Simulation summary

| Formula | Space group | Case | Theory | Result |
|---|---|---|---|---|
| TiMo₃N₄ | P2/m, no. 10 | (100)-plane biaxial strain: -1.6% | GGA-PBEsol | volume 9 Å³/atom |
| Si₄C₃Ge | Amm2, no. 38 | -1% strain applied along the [001] axis | r²SCAN | longest distance from Ge to its first shell of neighbours 2.217 Å; mean transverse strain 0.270 % |
| CdZnO₂ | R3m, no. 160 | constrained to the MgZnO₂ lattice | r²SCAN | mean distance to the nearest neighbour 1.941 Å; mean distance from the Cd site to its 4 nearest neighbours 2.064 Å |
| Ru₄GeSi₃ | R3, no. 146 | (0001) in-plane biaxial strain of +3%, no out-of-plane cell relaxation | r2SCAN+rVV10 | calculated smallest direct gap 0.283 eV |